Calculated properties

Crystal, Symmetry, Case, Method, Isotropic surface stress f (tensile positive) [N/m]
Ba3GaO, Pnma, "(001) slab, top layer 2 Ba, then Ba", r2SCAN+rVV10, 0.8
MgZn2BeO4, I-42m, "(102) slab, top layer O, then MgZn2BeO2", DFT (r2SCAN), -0.7
U2SbN2, I4/mmm, "(103) slab, top layer N, then U2Sb", DFT (r2SCAN), 1.9
Y3Si, Pnma, "(100) slab, top layer 2 Y, then Si", DFT (r2SCAN), 1.5
Pt2Mo-type MoNi2, Immm, "(001) surface, ending in Ni over Mo", DFT (r2SCAN), 2.1
CrN2, P63/mmc, "(10-10) slab, top layer Cr, then 4 N", DFT (r2SCAN), 0.0
CaPtSb, Pnma, "(001) slab, top layer Ca, then PtSb", DFT (r2SCAN), 0.7
NaSr3NbO6, R-3c, "(11-20) surface, ending in 2 Sr over 2 O", DFT (r2SCAN), 0.5
BaPd2P2, P4/mmm, "(100) slab, top layer a half-occupied layer of PdP2, then BaPd", DFT (r2SCAN), 0.4
LaIr2GaSi, P4/nmm, "(112) slab, top layer Si, then Ir", DFT (r2SCAN), 1.7
EuHg, Pm-3m, "(100) slab, top layer a half-occupied layer of Hg, then Eu", DFT (r2SCAN), 0.1
Pt2RhSb, P4/mmm, "(101) surface, ending in half a plane of PtSb over PtRh", DFT (r2SCAN), 4.0
Ca10Al6Ge9, R-3m, "(11-20) surface, ending in Ca over Ge", DFT (r2SCAN), 0.3
Pr11Ni4In9, Cmmm, "(100) slab, top layer 2 In (out of Ni2In2), then 2 Pr, Pr, 2 Ni (out of Ni2In2) and 2 In", DFT (r2SCAN), 0.4
Mo2CrB2, P4/mbm, "(100) surface, ending in half a plane of Cr over B", DFT (r2SCAN), 3.1
TiRh4Zn2Al, P4/mmm, "(001) slab, top layer a half-occupied layer of ZnAl, then 2 Rh", DFT (r2SCAN), 2.3
GdCoC, P42/mmc, "(100) slab, top layer a half-occupied layer of Gd2C, then Co2C", DFT (r2SCAN), 1.4
antiperovskite Fe3RhN, -, "(110) slab, top layer a half-occupied layer of Fe, then FeRhN", DFT (r2SCAN), -0.3
HfAl2Ge, I4/mmm, "(112) slab, top layer HfAl2Ge, then HfAl2Ge", DFT (r2SCAN), 2.7
La2MgPt2Zn3, Cm, "(010) slab, top layer La2MgPt2Zn3, then La2MgPt2Zn3", DFT (r2SCAN), 1.1
CaAgAu2Ga2, P-3m1, "(10-10) slab, top layer a half-occupied layer of CaAg, then AuGa", DFT (r2SCAN), 0.9
K2Cu3(SeO3)4, P-1, "(01-1) slab, top layer O, then Se", DFT (r2SCAN), 0.7
Fe3Ga2, R-3m, "(0001) slab, top layer a half-occupied layer of Fe, then Ga", DFT (r2SCAN), 1.9
BaLaRh4, F-43m, "(100) slab, top layer a half-occupied layer of La, then 2 Rh", DFT (r2SCAN), 0.7